First-principles data

monoclinic Au7Ag3 (space group C2/m)
functional: PBEsol
ΔE_f: -0.05 eV atom⁻¹

Ag2TeI6, Sb incorporated on the Te sublattice in a sheet, 1 out of 4
functional: PBEsol+D3
energy of substitution: -0.59 eV

tetragonal Mg4Ag5Sn (space group P4/mmm), (1 1 0) slab, thickness t = 7.2 Å
functional: MVS
D(E) averaged from about 0.2 eV below to about 0.2 eV above E_F: 0.382 states/eV per atom

InGaAl4As6 (space group Cm)
functional: r²SCAN+D3(BJ)
remark: doubtful: it includes the strain energy of another functional's geometry
ΔE_f: -0.53 eV atom⁻¹